SrAl₂HfO₆ [P4/mmm, #123], under 6 GPa pressure by DFT (PBE) (remark: without LO-TO splitting) -> top optical phonon 860 cm-1
FeZnPBr [Pm, #6], +1.6% (100) biaxial strain by DFT (PBEsol) -> density of states within about 0.2 eV of the Fermi level 0.721 states/eV per atom, largest spin moment on one atom 2.814 μB